Crystal  System  Theory  Remark  Result
amorphous SiO2 with 4.1 OH per nm²  reaction O-H* + Si(nBu)(OH)3 → O-Si(nBu)(OH)2* + H2O (Si(nBu)(OH)3 = butyltrihydroxysilane), 1.45 nm² cell  ωB97M-V//r2SCAN+rVV10  r2SCAN+rVV10 missed its lab check on barriers; one patch of a glass that a learned potential made; the slab has a lower form  activation barrier relative to the adsorbed state 1.30 eV; saddle-point energy relative to the isolated reactants -0.07 eV
silicon (100)-(2×1) with a single hydrogen on each dimer atom  etch step (*Si)2(*SiH)SiH + HF(g) + NH3(g) → (*Si)2(*SiH)SiF + H2(g) + NH3(g) (HF replacing H, with NH3 as the proton's relay), simulation cell with a 1.18 nm² cross-section parallel to the surface  r2SCAN+rVV10  this method missed its lab check on barriers; a barrierless path may exist; a higher saddle may lie on the way; the saddle covers only a later part of the step  Ea from the adsorbed state 0.50 eV; ΔETS (relative to the separated reactants) -0.44 eV